Calculated properties

## V_N defect in the interface region of a-Al2O3 on a-Si3N4, 3-coordinated site (all Si) in amorphous Si3N4, 3.1 Å away from interface 2
HISS results
remark: one site in one model; a metastable level in HSE06; the glass itself may hold the carrier; the carrier is trapped on other atoms nearby; not converged with the cell's size; the same calculation in HSE06 missed its lab check
transition level above valence band of amorphous Si3N4 (+2/+1): 0.30 eV

## interstitial B near the interface of SiO2 on Si3N4, 1.1 Å into the amorphous Si3N4 from interface 2, bonded to 1 N + 2 O at charge +3, bonded to 1 N + 1 O + 1 Si at charge -1
TASK results
remark: one site in one model; a metastable level in HSE06; the glass itself may hold the carrier; includes a wider rearrangement of the stack; its rebonding leaves an atom further out short of a bond; the defect moves or rebonds away from this site; the same calculation in HSE06 missed its lab check
transition level above valence band of amorphous Si3N4 (+2/+1): 0.07 eV

## Al vacancy near the interface of a Si3N4 layer on the polar faces of Al0.25Ga0.75N, 1.4 Å deep in Al0.25Ga0.75N from interface 2, the N-polar (000-1) face of Al0.25Ga0.75N in contact with Si3N4, 4-fold N coordinated
DFT-HSE06 results
remark: one site in one model; includes a wider rearrangement of the stack; this method missed its lab check
transition level above valence band of amorphous Si3N4 (+1/-1): 1.51 eV
transition level below conduction band of amorphous Si3N4 (+1/-1): 2.94 eV